DFT results

a-InGaZnO (In:Ga:Zn = 1:1:2), Zn atom (bonded to 5 O at 2.01 to 2.13 Å), quenched sample no. 4, free of defects by HSE06 on r2SCAN geometries (remark: such values missed their lab check; a learned potential made the glass) => quadrupole coupling C_Q of ⁶⁷Zn 23.8 MHz
HfCl3(NH3)⁺ formation from gaseous HfCl4(NH3)⁺ by neutral loss of Cl by ωB97M-V//ωB97X-D3(BJ) (remark: not checked against measurements) => dissociation energy at 0 K 0.99 eV
the reaction MoF6* + Al* → MoF5* + AlF* on Mo(111) by harmonic transition-state theory on r2SCAN+rVV10//rev-vdW-DF2 (remark: the same calculation in rev-vdW-DF2 missed its lab check on barriers; further bonds break past the saddle) => log10 of the forward rate constant in s⁻¹ (200 °C, per site at unit coverages) 2.1, log10 of the forward rate constant in s⁻¹ (300 °C, per site at unit coverages) 3.7, log10 of the forward rate constant in s⁻¹ (400 °C, per site at unit coverages) 4.9, log10 of the backward rate constant in s⁻¹ (300 °C, per site at unit coverages) -16.9
GaN (P63mc) with Mg on 1.39% of the Ga sites (6.1×10²⁰ cm⁻³), periodic array of neutral dopants, at the undoped r2SCAN lattice, no spin-orbit coupling by LAK on r2SCAN geometries (remark: not checked against measurements) => Fermi level below the valence band edge 0.087 eV, Fermi level below the conduction band edge 2.791 eV
a-InGaZnO4 (cooling rate 3 K/ps), O atom (bonded to 1 Ga and 2 Zn; 3.03 Å from the defect) at an O vacancy holding one H (charge -1; as H on metal; the missing O was bonded to 2 In and 1 Ga; nearest metals Ga at 1.5 Å, In at 1.8 Å, In at 2.3 Å, Zn at 3.1 Å and Zn at 3.2 Å) by DFT-r2SCAN (remark: not checked against measurements; a learned potential made the glass; it may ionize in a larger cell; metals trap two of the electrons, and in HSE06 such forms are almost never as stable as charge +1; without the cell's charged background, about 0.2 eV higher per unit of positive charge; with the core hole its sign may differ) => initial-state O 1s binding-energy shift (relative to its element's mean in the defect-free film) -0.55 eV, initial-state O 1s binding-energy shift (relative to the same atom without the defect) -0.11 eV
gas-phase dissociative electron attachment e⁻ + B(OMe)3 → B(OMe)2⁻ + OCH3 by r2SCAN-D4//ωB97X-D3(BJ) (remark: not checked against measurements) => thermochemical threshold energy at 0 K 5.13 eV
the (20-23)[1-210] symmetric tilt grain boundary in AlB2-type TiB2 by LAK + Landauer transport (remark: the same calculation in r2SCAN missed its lab check on pure metals' clean boundaries) => specific resistance 4.81 fΩ m², mean electron reflection probability 61.5 %, Landauer conductance per area 0.1277 ×10¹⁵ S/m²
[PtCl(OH)4(H2O)]⁻ in aqueous solution, six-coordinate octahedral, total spin 0 by ωB97M-V/SMD//B3LYP-D4 with no outer waters => HOMO energy -9.506 eV, LUMO energy (may be a diffuse state) 0.213 eV, continuum solvation energy -321.3 kJ/mol, dipole moment (about the center of mass) 6.98 D
Ge (Fd-3m) doped with 0.781 at.% substitutional Bi (3.4×10²⁰ cm⁻³), periodic neutral impurities, r2SCAN lattice of the undoped host, spin-orbit coupling neglected, conduction band minimum taken at the L point by LAK on r2SCAN geometries (remark: the same calculation in HSE06 missed its lab check) => calculated change in the band gap (undoped host with as many electrons in jellium) -0.004 eV
amorphous Si3N4 with surface densities of 4.3 NH2 and 4.3 NH per nm², tetrakis(ethylmethylamido)hafnium adsorbed on a full inhibitor layer of acetylacetone (enol) (bound by Hacac + NH2* → C5H7O2* + NH3; 3.4 per nm²), less one molecule per cell,, supercell area of 1.16 nm² by transition-state theory on optB88-vdW//r2SCAN+rVV10 (remark: not checked against measurements; crowded by its periodic images; one patch of a glass that a learned potential made; the slab has a lower form; with estimated vibrations) => Arrhenius activation energy of molecular desorption (250 °C) 1.38 eV, log10 of the rate constant of molecular desorption in s⁻¹ (150 °C) 5.5, log10 of the rate constant of molecular desorption in s⁻¹ (250 °C) 8.6, log10 of the rate constant of molecular desorption in s⁻¹ (350 °C) 10.7
ZB GaAs, Hf at the Ga position (Hf_Ga), q = +1, defect density 1×10²⁰ cm⁻³, without phonon-carrier scattering by r2SCAN + T-matrix and Boltzmann transport (remark: this method missed its lab check on dopants that give free carriers; the defect's scattering is probably a little low) => mean phonon-defect scattering rate (0.5 THz) 0.091 ns⁻¹, mean phonon-defect scattering rate (1 THz) 2.2 ns⁻¹, mean phonon-defect scattering rate (1.5 THz) 40 ns⁻¹, mean phonon-defect scattering rate (2 THz) 110 ns⁻¹, mean phonon-defect scattering rate (3 THz) 46 ns⁻¹, mean phonon-defect scattering rate (4 THz) 12 ns⁻¹
isolated system of one neutral lithium atom and one neutral gold atom, lowest-lying state found, measured from the free-atom dissociation limit by scalar-relativistic CCSD(T) (remark: not checked against measurements) => interaction energy (0.125 Å apart) 9757.6 eV, interaction energy (0.15 Å apart) 6925.0 eV, interaction energy (0.2 Å apart) 3828.0 eV, interaction energy (0.25 Å apart) 2347.1 eV, interaction energy (0.3 Å apart) 1546.2 eV, interaction energy (0.35 Å apart) 1060.0 eV